DFT results

crystal, space group, case, theory, remark, result
Ag1 Cu1, "R-3m, rhombohedral", -, rMS-RPBEl, -, density of states N(E) averaged over approximately EF ± 0.2 eV 0.286 states/eV per atom; mean carrier speed at the Fermi energy 12.21 10⁵ m/s
DyNi4Cd, F-43m, "In substituting for Cd, 1 in 4", GGA-PBEsol, not the ground state, a-axis lattice constant 6.912 Å; average distance from the dopant site to its 16 nearest neighbors 2.897 Å; ΔV_atom/V_atom 0.251 %
Al2 As1 In2 P3, "Cmm2, orthorhombic", "neutral V_As defect, 32 atoms per supercell", LDA, doubtful, net spin magnetic moment per cell 0.450 μ_B; largest on-site spin moment 0.112 μ_B
Cd1 Se1 Te1 Zn1, "Pm, monoclinic", "Bi_Te defect (next to 1 Cd and 3 Zn), on 1 of 8 sublattice sites", vdW-DF3-opt1, doubtful: it includes the strain energy of another functional's geometry, substitution energy E_sub 1.9 eV
Mg2Pd4AuBi, R-3m, "(11-20) surface, 11.3 Å film", HSE06, doubtful: it includes the strain energy of another functional's geometry, surface energy γ 0.9 J m⁻²
Cd1 Ge2 Y2, "P4/mbm, tetragonal", "Zn_Cd defect, on 1 of 6 sublattice sites", r2SCAN+SOC, -, density of states N(E) averaged over approximately EF ± 0.4 eV 0.271 states/eV per atom
Au1 In1, "P21/m, monoclinic", -, TM, -, density of states N(E) averaged over approximately EF ± 0.4 eV 0.288 states/eV per atom
wurtzite BN, -, "F_N defect, on 1 of 36 sublattice sites", r²SCAN, -, substitution energy E_sub 7.0 eV
Te3 Tl5, "I4/mcm, tetragonal", "P_Te defect (10-fold site), on 1 of 12 sublattice sites", GGA-PBEsol, -, substitution energy E_sub 1.7 eV
Al1 N1 O2 Zn2, "Cmc21, orthorhombic", -, HSE06, -, calculated lowest direct band-gap energy E_dir 3.277 eV
Ni6 Si1 V1, "P4/mmm, tetragonal", -, GGA-PBEsol, -, Hill shear modulus 112.9 GPa; Young's modulus (Voigt–Reuss–Hill average) 293.0 GPa; C11 345.9 GPa; C12 185.9 GPa; C13 191.8 GPa; C33 336.9 GPa
Ba1 F6 V1(11-20) surface, "R-3m, rhombohedral", 11.1 Å thin film, HISS, -, largest on-site spin moment 0.830 μ_B
Mg2Si, Pnma, "(010) surface, 8.3 Å film", GGA-PBEsol, -, work function Φ 3.7 eV
PdNiCu2, R-3m, "(11-20) surface, 5.2 Å film", v2-sregTM, -, net spin moment 0.1 Bohr magnetons per atom
Co8 Fe3 Pd2, "C2/m, monoclinic", -, EAM (force field), -, ΘD (elastic) 340.7 K
Ga2 Ir1(10-10) surface, "P-62m, hexagonal", 6.1 Å thin film, GAM, -, work function Φ 4.5 eV